Simulation summary

| crystal | symmetry | functional | result | experimental value |
|---|---|---|---|---|
| orthorhombic Ag₄Mg₂Zn | Cmmm | DFT (r2SCAN) | reflectance (λ = 450 nm) 72 %; reflectance (λ = 550 nm) 71 %; reflectance (λ = 633 nm) 83 %; reflectance (λ = 650 nm) 85 % | - |
| tetragonal Ag₂PtZn | P4/mmm | DFT (r2SCAN) | shear elastic modulus 47.7 GPa; Young's modulus of elasticity 129 GPa; lateral contraction ratio ν 0.35; density ρ 12.6 g/cm3; inverse volume compressibility 145 GPa; elastic anisotropy (universal index) 1.0 | - |
| tetragonal CaCu₉Sn₄ | I4/mcm | DFT (r2SCAN) | shortest Cu–Cu distance 2.51 angstrom; minimum copper–tin bond distance d_min 2.57 angstrom; minimum calcium–tin bond distance d_min 3.48 angstrom | - |
| triclinic ordered Ta₀.₅Nb₀.₅Te₂ | P1 | r2SCAN+rVV10 | DOS(EF) 0.36 per eV per atom | - |
| orthorhombic GeMg₂O₄ | Pnma | r2SCAN shifted to the HSE06 gap | long-wavelength refractive index 1.71; high-frequency dielectric constant 2.91; optical constant n at 589 nm 1.73; long-wavelength refractive-index anisotropy 0.066; 589 nm birefringence 0.069; constringence 55 | refractive index 1.763 (orthorhombic, at 589 nm, greatest principal value) |
| tetragonal AuRh₃Y₄ | P4/mmm | DFT (r2SCAN) | mean atoms-in-molecules (AIM) basin volume for Y 14.8 Å^3; mean atoms-in-molecules (AIM) basin volume for Rh 26.0 Å^3; mean atoms-in-molecules (AIM) basin volume for Au 28.6 Å^3 | - |
| rhombohedral Ac₃Rb₃Se₈Th | R3̄m | r2SCAN+rVV10 | average QTAIM charge of Rb 0.81 e; average QTAIM charge of Ac 2.01 e; average QTAIM charge of Th 2.25 e; average QTAIM charge of Se -1.34 e | - |
| Ca2AgGa | Fm-3m | DFT (r2SCAN) | theoretical Eg 0.00 eV | - |
| monoclinic CuS₃Zr | P2₁/m | DFT (r2SCAN) | magnetic moment per atom 0.00 μ_B/atom | - |
| monoclinic C₃S₃Ti₄Zr₂ | C2/c | DFT (r2SCAN) | Zr 4d electron count per atom (filled states) 3.0; Ti 3d electron count per atom (filled states) 2.8; normalized first moment of the occupied Ti 3d projected density of states about EF -3.04 eV; C 2p electron count per atom (filled states) 3.4; normalized first moment of the occupied C 2p projected density of states about EF -3.58 eV; S 3p electron count per atom (filled states) 4.7 | - |
| orthorhombic Ga₃Mg₈Sn₂ | Cmmm | DFT (r2SCAN) | minimum magnesium–gallium bond distance d_min 2.84 angstrom; minimum magnesium–tin bond distance d_min 2.88 angstrom | - |
| trigonal CSTa₂Te | P3m1 | r2SCAN+rVV10 | optical absorption per unit volume of a small spherical particle in water between 400 and 700 nm 14 μm²/μm³; optical absorption per unit volume of a small spherical particle in water between 700 and 1350 nm 4.2 μm²/μm³ | - |
| monoclinic K₂LaPaTe₄ | P2/m | r2SCAN+rVV10 | magnetic moment per atom 0.00 μ_B/atom | - |
| hexagonal Ag₂BaPt₃ | P6/mmm | DFT (r2SCAN) | bulk modulus 124 GPa | - |
| orthorhombic C₂H₆Se₂ | Fdd2 | r2SCAN+rVV10 | minimum carbon–hydrogen bond distance d_min 1.09 angstrom; minimum carbon–selenium bond distance d_min 1.96 angstrom | - |
| monoclinic Ac₃O₁₀Ru₂ | C2/m | DFT (r2SCAN) | DOS(EF) 0.25 per eV per atom | - |
| Hf3SbS8 | R-3m | r2SCAN+rVV10 | bulk modulus 37 GPa | - |
| Y6Cu11O24 | P-1 | DFT (r2SCAN) | magnetic moment per atom 0.07 μ_B/atom | - |
| orthorhombic In₂RuY | Cmcm | DFT (r2SCAN) | plasma energy 3.88 eV; root mean square (RMS) electron velocity on the Fermi surface 5.38 ×10⁵ m/s; interconnect figure of merit ρλ 18.0 ×10⁻¹⁶ Ω m²; ħω_p,min 3.35 eV; largest intraband plasma frequency 4.64 eV; ρλ along the most favorable axis 12.7 ×10⁻¹⁶ Ω m² | - |
| orthorhombic BaCaP₂Zn | Cmc2₁ | r2SCAN+rVV10 | electron effective mass m* 0.35 m0 | - |
| Sr2Pd3Ag | R-3m | DFT (r2SCAN) | wavelength at the reflectance minimum 740 nm; reflectance at the dip minimum 50 % | - |
| tetragonal FeIr₉Sc₂ | P4/mmm | DFT (r2SCAN) | mean atoms-in-molecules (AIM) basin volume for Sc 8.6 Å^3; mean atoms-in-molecules (AIM) basin volume for Fe 9.1 Å^3; mean atoms-in-molecules (AIM) basin volume for Ir 16.6 Å^3 | - |
| MgNbPd2 | P4/mmm | DFT (r2SCAN) | magnitude of the Nb quadrupole coupling constant 1.40 MHz; frequency of the uppermost Nb NQR line 0.233 MHz; principal component of the electric field gradient at the palladium site 1.87 ×10²¹ V/m²; palladium electric field gradient (EFG) asymmetry parameter 0.00; magnitude of the Pd quadrupole coupling constant 29.8 MHz; frequency of the uppermost Pd NQR line 8.95 MHz | - |
| CaIn4SnS8 | R3m | r2SCAN+rVV10 | shear elastic modulus 9.8 GPa; Young's modulus of elasticity 27.9 GPa; lateral contraction ratio ν 0.43; density ρ 4.20 g/cm3; inverse volume compressibility 63.4 GPa; elastic anisotropy (universal index) 3.6 | - |